MgF₂ surface with (110) orientation, reaction MgI* + F* → Mg vacancy + MgFI(g) at a top Mg atom (originally bonded to 5 F), cell area 1.58 nm²
functional: rev-vdW-DF2//r²SCAN+rVV10
remark: not checked against measurements
energy cost of releasing the etch product from the surface into the gas phase: 4.59 eV